Computed values

At the HSE06 level, Ca₂HfTiO₆ in R3 shows a computed smallest direct band-gap energy Eg,dir of 5.65 eV. According to r2SCAN+U, Ba₇BiCu₄Ir₄O₂₄ in P1̄ has a ρ of 8.00 g/cm³ and an energy relative to the most stable decomposition products of 25 meV/atom. According to r2SCAN, SrLa₈Zr₇N₁₆ in P1 has a V/N of 15 A^3/atom. According to r2SCAN, YNi₄Sn in Cmmm has a ρ of 8.17 g/cm³, an energy relative to the most stable decomposition products of 18 meV/atom, a cohesive energy Ec of 4.69 eV atom⁻¹ and a density of states at the Fermi energy of 0.79 per eV per atom. At the r2SCAN level, La3Bi5O12 in C2/m shows a modulus of rigidity of 30 GPa and an E of 78 GPa. According to r2SCAN, D8m pentavanadium trisilicide has a ρ of 5.48 g/cm³, an energy relative to the most stable decomposition products of -74 meV/atom, a cohesive energy Ec of 5.29 eV atom⁻¹ and a density of states at the Fermi energy of 0.58 per eV per atom. Experiment gives V5Si3 (I4/mcm) a density of 5.3 g/cm³ (D8m). At the r2SCAN+rVV10 level, orthorhombic barium plutonate (remark: the magnetic order is undecided) shows a maximum atomic magnetic moment μ_max of 3.55 μ_B, a μ_0M_s of 0.00 T and an energy of the lowest non-ferromagnetic order relative to the ferromagnetic state of 0.0 meV per magnetic atom. According to r2SCAN, NiPt in P4/mmm has a V/N of 13 A^3/atom. At the HSE06 level, CaAl₃BO₇ in C2 shows a minimum vertical separation between the two lowest conduction bands near the CBM (HSE06, up to 5 eV) of 2.06 eV. According to r2SCAN, fluorite-type copper dialuminide has a root mean square Fermi velocity of 12.24 10⁵ m/s. At the r2SCAN level, V14Cd3C7 in R3m shows a ρ of 6.58 g/cm³, an energy relative to the most stable decomposition products of 34 meV/atom, a cohesive energy Ec of 5.55 eV atom⁻¹ and a density of states at the Fermi energy of 0.48 per eV per atom. At the r2SCAN+rVV10 level, Zn2GeSiAs4 in I-42m shows a ρ of 5.07 g/cm³, an energy relative to the most stable decomposition products of 34 meV/atom and a cohesive energy Ec of 3.27 eV atom⁻¹. According to r2SCAN, the (001) surface of BaLa₂O₄ in Pnma has a surface energy σ of 0.7 J/m^2. At the r2SCAN level, the (10-1) surface of Ti6InGa2 in C2/m shows a surface energy σ of 1.7 J/m^2. At the band alignment (HSE06, as a correction to r2SCAN+rVV10) level, the (011̄2) surface of MgSnF₆ (magnesium hexafluorostannate) in R3̄ (against: Si) shows a HSE06 conduction-band discontinuity ΔEC at the lowest-energy face with respect to silicon of -0.40 eV, a HSE06 hole injection barrier from silicon at the most stable surface of 7.09 eV and a lower of the electron and hole barrier heights from silicon calculated with HSE06 of -0.40 eV. At the r2SCAN level, hexagonal WSi2 in P6422 (no spin) shows a ρ of 9.96 g/cm³ and a cohesive energy Ec of 6.01 eV atom⁻¹. When WSi2 (CrSi2 type (C40), P6222) is measured, the density is 10.12 g/cm³ (X-ray density). According to r2SCAN, Ba₅Sb₂O₂ in P4/mmm has a V/N of 34 A^3/atom. At the HSE06 level, As2Se5 in Fdd2 shows a computed band gap of 2.4 eV. At the r2SCAN+rVV10 level, HgF2·H2O in P21 shows a bulk elastic modulus of 54 GPa. According to r2SCAN, the (112) surface of FeGeSi₃₀ in P1 (spin polarization neglected) (remark: perhaps lowered by a distortion) has a surface energy σ of 1.5 J/m^2. According to r2SCAN, Ni₃Pt₂Be₄ in I4/mmm has a bulk elastic modulus of 210 GPa. According to r2SCAN, a neutral missing vanadium atom (Va_V) in t-lanthanum orthovanadate (V-rich) has a formation energy of 13.5 eV. According to r2SCAN+U, Co₂P₂O₇ (dicobalt diphosphate) in P2₁/c has a ρ of 4.09 g/cm³ and an energy relative to the most stable decomposition products of -15 meV/atom. At the r2SCAN+rVV10 level, the (001) surface of Cd₂Al₂Te₅ in C2 shows a surface energy σ of 0.4 J/m^2.